We ran r2SCAN on He at a vacancy trap on the Si sublattice of ZrSi2 (zirconium disilicide) in Cmcm (the lowest of the inequivalent Si sites) (remark: not checked against measurements) and found that its log₁₀ cv for 50% He trapping at 100 °C (cv in vacancies per host atom) is -25.9, its log₁₀ cv for 50% He trapping at 400 °C (cv in vacancies per host atom) is -14.9 and its log₁₀ cv for 50% He trapping at 800 °C (cv in vacancies per host atom) is -9.8.